DFT results

Calculations on Zn2CoTeO6 (space group C2/c) with r²SCAN+U and PBEsol+U yield an electronic permittivity of 4.57, an ionic permittivity of 6.46, a refractive index of 2.14, a birefringence of 0.110, a reflectance below the gap of 0.131 and an electronic polarisability of 14.9 Å³ per formula unit.
Calculations on CdAg₂GeS₄ (space group I4̄2m, No. 121) with HSE06+SOC yield a undoped Seebeck coefficient with scattering by density of states (900 K) of -892 μV/K.
With r2SCAN meta-GGA, we obtain for Ba(SCN)Cl (space group P21/m) (at 300 K) a median free path (heat carriers) of 15 nm, a median speed (heat carriers) of 2.0 km/s and a median lifetime (heat carriers) of 6.7 ps.
Calculations on hole carriers in neodymium mercury oxide Nd₂HgO₄ (space group C2/m, No. 12) with HSE06 hybrid DFT yield a Seebeck coefficient at 600 K (doping 1e+18 per cm³) of 788 μV/K, a Seebeck coefficient at 600 K (doping 1e+19 per cm³) of 589 μV/K, a Seebeck coefficient at 600 K (doping 1e+20 per cm³) of 391 μV/K and a Seebeck coefficient at 600 K (doping 1e+21 per cm³) of 194 μV/K.
Calculations on Cu3MgFe2O8 (space group R-3m) (at 300 K) with r²SCAN+U yield a frequency below which heat is carried in 100 nm grains (50%) of 105 cm-1 and a frequency below which heat is carried in 100 nm grains (90%) of 237 cm-1.
With r²SCAN+U+rVV10, we obtain for WO₃N₂H₄ (space group P3₂21, No. 154) a nearest neighbours (N–H) of 1.03 Å and a nearest neighbours (W–O) of 1.75 Å.
Calculations on the silver scandium hafnium sulfide Ag₂Sc₂HfS₆ (space group P3̄1m, No. 162) with r2SCAN meta-GGA yield an electronic permittivity of 8.51, an ionic permittivity of 14.6, a refractive index of 2.92, a birefringence of 0.146, a reflectance below the gap of 0.240 and an electronic polarisability of 38.5 Å³ per formula unit.
Calculations on hole carriers in SnGeTe₂ (space group R3m, No. 160) with r²SCAN+SOC (remark: The undoped crystal's own electrons and holes change the coefficient by 10 μV/K or more up to 10¹⁹ per cm³ at 300 K, up to 10²⁰ at 600 K and up to 10²⁰ at 900 K, and the second set's often at heavier doping and lower temperature too. Those values, of which some even have their sign reversed, hang on the overlap, and on giving electrons and holes the same relaxation time. r2SCAN can close a real gap. HSE06 gives these bands a gap of 0.05 eV) yield a Seebeck coefficient at 300 K (doping 1e+18 per cm³) of -54 μV/K, a Seebeck coefficient at 300 K (doping 1e+19 per cm³) of -28 μV/K, a Seebeck coefficient at 300 K (doping 1e+20 per cm³) of 53 μV/K and a Seebeck coefficient at 300 K (doping 1e+21 per cm³) of 18 μV/K.